Computed values

Crystal, Space group, Theory, Electronic density of states near the Fermi level (within about 0.2 eV) [states/eV per atom]
Au2SnBi, P-6m2, PBE, 0.418